DFT results

Calculations on Cu-site Re at the energy barrier top for 1/6[11$\bar{2}$] shear on (111) in Cu (Fm$\bar{3}$m) with DFT-r2SCAN (remark: not checked against measurements) yield a segregation energy (on the site nearest the fault plane, negative if bound) of 0.031 eV, a segregation energy (on the lowest site near the fault, negative if bound) of -0.009 eV and a change in the fault energy per 1% of sites (estimated for a dilute random solution) of 2.3 mJ/m².

With DFT-r2SCAN, we obtain for an In atom (bonded to 5 O; 2.76 Å from the defect) at interstitial H (charge +1; as a hydroxyl; nearest metals Ga at 2.5 Å, In at 2.6 Å, In at 2.8 Å, Zn at 2.8 Å and Ga at 2.8 Å) in amorphous InGaZnO$_4$ (a-InGaZnO$_4$) (remark: such values missed their lab check, which had only other elements; a learned potential made the glass) a quadrupole coupling C_Q of ¹¹⁵In of -392 MHz and a field-gradient asymmetry η of 0.39.

Calculations on the gas-phase reaction AlCl2(OEt) → AlCl2(OH) + C2H4 with r²SCAN-D4//PBE0-D3(BJ) (remark: not checked against measurements) yield a reaction enthalpy at 298 K of 59.2 kJ/mol.

With one-shot HSE06 on r²SCAN+rVV10 orbitals and geometries, we obtain for a substrate-free (100) film of beta-Ga$_2$O$_3$ (C2/m) made up of 6 cationic layers (hkl for a 12.2 × 3.0 × 5.8 Å cell, 2×1 in-plane cell, +2 HCl per face per 35 Å²) (remark: not checked against measurements; sensitive to the arrangement of H; the k-mesh can miss a band edge) an ionisation energy (mean of both faces) of 8.38 eV, an electron affinity (mean of both faces) of 4.38 eV and a calculated band gap (counting any surface states) of 4.00 eV.